DFT results

Compound  Case  Method  Remark  Result
GaN with Si₃N₄ films on its polar faces  N atom (bonded to 2 Si at 1.73 to 1.74 Å and 1 Ga at 1.88 Å; 0.0 Å from the defect's centre; 1.1 Å into the amorphous Si3N4 from the interface at the Ga face (0001) of GaN) at an N dangling bond (backed by two Si and one Ga) (charge -1; 1.1 Å into the amorphous Si3N4 from the interface at the Ga face (0001) of GaN) in a stack  HSE06 ΔSCF  atoms' shifts narrowly missed their lab check; one small model of the interface  N 1s CLS vs. the same atom with the defect absent -2.32 eV
antimonselite (Sb₂Se₃)  Asᵢ defect  r2SCAN+rVV10 with HSE06 band edges  a lower state may be missing; a further charge may be stable  highest stable charge q 3 e
As at the Σ11 (332) symmetric tilt grain boundary about [11̄0] in bcc Mo  area per solute atom of 0.93 nm²  r²SCAN  not checked against measurements  free-surface segregation energy, ΔE_seg^FS, relative to substitutional solute in bulk Mo, for the lowest-energy site on either fracture surface (negative = segregation favored) -2.97 eV
a-In–Ga–Zn–O with cation ratio In:Ga:Zn = 1:4:1  O atom (bonded to 3 Ga; to 2 Ga and 1 Zn without the defect; 3.90 Å from the defect) at an O vacancy (charge +2; the missing O was bonded to 2 Ga and 1 Zn; nearest metals Ga at 1.6 Å, Ga at 2.4 Å, Zn at 2.7 Å, Ga at 3.0 Å and Ga at 3.5 Å)  r²SCAN  not checked against measurements; a learned potential made the glass; includes a lasting rearrangement of the glass; without the cell's charged background, about 0.2 eV higher per unit of positive charge; with the core hole its sign may differ  initial-state O 1s core-level binding energy shift relative to the O average in the defect-free film 0.64 eV; initial-state contribution to the O 1s binding energy shift, referenced to the same atom with no defect present 0.80 eV
adsorbate-free InAs(110)  etch step *InCl2 + Cl2(g) → *InCl2-Cl + Cl (on 1 As) (Cl2 splitting its Cl-Cl bond; once the site has reacted with 2 Cl2), 1.57 nm² surface cell  HSE06-D3(BJ)//r2SCAN+rVV10  not checked against measurements; a higher saddle may lie on the way; a lower path may exist; other bonds change too; the product isn't quite the equation's; the saddle covers only a later part of the step; the saddle covers only part of the step; the saddle may be that of another motion  reverse activation barrier, E_a,rev 1.76 eV
transition state 1 of aqueous Ge-Si bond cleavage in GeH(SiH₃)₂-SiH₃, modelling SiGe, by OH⁻ as the attacking anion with N(CH₃)₄⁺ as the cation  3 further explicit waters, etchant at 1 mol/L, its parts already together, direct path with no adduct; at this point: Ge-O forms, Ge-Si breaks and H transfer  ωB97M-V/SMD//B3LYP-D4  -  Ge–Si(leaving group) Wiberg bond index 0.40; IAO net charge q(Ge) of the central atom 0.35 e; IAO charge q(Si) of the leaving atom -0.14 e; Ge-O Wiberg bond order (forming bond) 0.50
InSb (F-43m) with Cd on 1.56% of the In sites (2.3×10²⁰ cm⁻³)  periodic array of neutral dopants, at the undoped r2SCAN+rVV10 lattice, no spin-orbit coupling  r²SCAN  not checked against measurements  Fermi level position below the valence band maximum 0.126 eV; conduction band edge energy measured from the Fermi level 0.228 eV
wurtzite ZnO  (Ag_Zn–Li_Zn) defect complex, charge -1, spin 1/2, about Cs symmetry, nucleus: Ag with 4 O at 2.02 to 2.31 Å, part of the defect and with the most spin  HSE06  transition-metal guests' couplings missed their lab check; the orbital term is left out, and may be large  smallest-magnitude principal value of the ¹⁰⁷Ag hyperfine tensor 13.4 MHz; intermediate-magnitude principal value of the ¹⁰⁷Ag hyperfine tensor 18.2 MHz; principal ¹⁰⁷Ag hyperfine coupling constant of largest magnitude -72.7 MHz; core-polarization part of the isotropic ¹⁰⁷Ag hyperfine coupling 15.0 MHz